crystal  case  theory  remark  result
amorphous InGaZnO4 of low density (5.24 g/cm³)  O atom (bonded to 1 In and 2 Zn; 3.18 Å from the defect) at an O vacancy holding two H (charge 0; as two H on metals; the missing O was bonded to 2 In and 2 Zn; nearest metals Zn at 2.1 Å, In at 2.2 Å, Zn at 2.6 Å, In at 3.2 Å and Ga at 3.4 Å)  DFT-r2SCAN  such values missed their lab check; a learned potential made the glass; includes a lasting rearrangement of the glass  quadrupole coupling C_Q of ¹⁷O 4.53 MHz; field-gradient asymmetry η 0.35
amorphous In-Ga-Zn-O (In:Ga:Zn = 1:1:2)  O atom (bonded to 1 In and 3 Zn; 2.62 Å from the defect) at an O vacancy (charge 0; the missing O was bonded to 2 In and 2 Zn; nearest metals Zn at 1.7 Å, In at 1.8 Å, In at 2.5 Å, Zn at 2.6 Å and Zn at 3.5 Å)  DFT-r2SCAN  such values missed their lab check; a learned potential made the glass  quadrupole coupling C_Q of ¹⁷O -1.81 MHz; field-gradient asymmetry η 0.56
amorphous In-Ga-Zn-O (In:Ga:Zn = 1:3:2)  O atom (bonded to 2 Ga and 1 Zn at 1.85 to 1.92 Å) (the 2nd highest in coupling of 3 such), no defects, quench #7  DFT-r2SCAN  such values missed their lab check; a learned potential made the glass  quadrupole coupling C_Q of ¹⁷O 4.27 MHz; field-gradient asymmetry η 0.19
amorphous In-Ga-Zn-O (In:Ga:Zn = 2:1:1)  O atom (bonded to 4 In at 2.12 to 2.47 Å), no defects, quench #3  r2SCAN with semicore states  such values missed their lab check; a learned potential made the glass  quadrupole coupling C_Q of ¹⁷O 3.07 MHz
amorphous In-Ga-Zn-O (In:Ga:Zn = 2:1:3)  O atom (bonded to 3 In and 1 Zn; 3.16 Å from the defect) at an O vacancy holding one H (charge +1; as H on metal; the missing O was bonded to 1 In and 2 Zn; nearest metals Zn at 2.0 Å, Zn at 2.2 Å, In at 2.5 Å, Zn at 3.0 Å and In at 3.1 Å)  LAK on r2SCAN geometries  such values missed their lab check; a learned potential made the glass  quadrupole coupling C_Q of ¹⁷O 4.32 MHz
amorphous In-Ga-Zn-O (In:Ga:Zn = 1:3:6)  O atom (bonded to 4 Zn; 2.79 Å from the defect) at interstitial H (charge -1; as H on metal; nearest metals Zn at 1.6 Å, Zn at 1.7 Å, Zn at 2.7 Å, Zn at 3.0 Å and Zn at 3.0 Å)  LAK on r2SCAN geometries  such values missed their lab check; a learned potential made the glass; usually not the lowest form at this charge  quadrupole coupling C_Q of ¹⁷O -2.34 MHz
amorphous In-Ga-Zn-O (In:Ga:Zn = 5:1:3)  O atom (bonded to 1 Ga and 2 Zn; 2.45 Å from the defect) at interstitial H (charge +1; as a hydroxyl; nearest metals Zn at 2.6 Å, In at 2.8 Å, Zn at 2.8 Å, In at 2.9 Å and Ga at 3.0 Å)  HSE06 on r2SCAN geometries  such values missed their lab check; a learned potential made the glass; includes a lasting rearrangement of the glass  quadrupole coupling C_Q of ¹⁷O 4.63 MHz
amorphous In-Ga-Zn-O (In:Ga:Zn = 1:1:4)  O atom (bonded to 1 In and 3 Zn at 1.99 to 2.37 Å), no defects, quench #4  DFT-r2SCAN  such values missed their lab check; a learned potential made the glass  quadrupole coupling C_Q of ¹⁷O -2.85 MHz; field-gradient asymmetry η 0.80
a-In-Zn-O (cation ratio In:Zn = 1:3)  O atom (bonded to 2 In and 2 Zn; 3.28 Å from the defect) at an O vacancy holding one H (charge +1; as H on metal; the missing O was bonded to 4 Zn; nearest metals Zn at 1.7 Å, Zn at 2.0 Å, Zn at 2.4 Å, Zn at 2.6 Å and Zn at 3.4 Å)  DFT-r2SCAN  such values missed their lab check; a learned potential made the glass; includes a lasting rearrangement of the glass  quadrupole coupling C_Q of ¹⁷O 3.08 MHz; field-gradient asymmetry η 0.79
a-In-Ga-O (cation ratio In:Ga = 1:1)  O atom (bonded to 3 In and 1 Ga; 2.86 Å from the defect) at an O vacancy (charge 0; the missing O was bonded to 1 In and 2 Ga; nearest metals Ga at 1.4 Å, Ga at 1.6 Å, In at 2.6 Å, In at 3.8 Å and In at 3.9 Å)  DFT-r2SCAN  such values missed their lab check; a learned potential made the glass  quadrupole coupling C_Q of ¹⁷O -3.17 MHz; field-gradient asymmetry η 0.49
amorphous In-Ga-Zn oxide (In:Ga:Zn = 2:2:1)  O atom (bonded to 1 In and 2 Ga at 1.83 to 2.12 Å), defect-free, quenched sample 7  HSE06 on r2SCAN geometries  such values missed their lab check; a learned potential made the glass  quadrupole coupling C_Q of ¹⁷O 4.74 MHz
amorphous In-Ga-Zn-O (In:Ga:Zn = 5:1:6)  O atom (bonded to 3 In and 1 Zn; to 3 In without the defect; 3.20 Å from the defect) at interstitial H (charge -1; as a hydroxyl; nearest metals Zn at 2.4 Å, Zn at 2.5 Å, In at 2.5 Å, Zn at 2.5 Å and In at 2.9 Å)  HSE06 on r2SCAN geometries  such values missed their lab check; a learned potential made the glass; metals trap two of the electrons, and in HSE06 such forms are almost never as stable as charge +1; includes a lasting rearrangement of the glass; the sign means little, as η is near 1  quadrupole coupling C_Q of ¹⁷O 3.02 MHz